Computed values

- Sc2SSe2 [No. 71], biaxially strained by -1.5% in the (001) plane: HSE06 hybrid DFT calculated smallest direct gap 1.752 eV